First-principles data

ScMnRh2 (P4/mmm) by PET-OMat-S (machine-learned potential) -> bulk modulus 143 GPa
Mn4CoAl5 (P4/mmm, tetragonal) by PET-OMat-S (machine-learned potential) -> bulk modulus 146 GPa
Li2ZnSn (F-43m) by SevenNet-0 (machine-learned potential) -> bulk modulus 40 GPa
BiSF (P3m1) by r2SCAN+D3(BJ) -> bulk modulus 47 GPa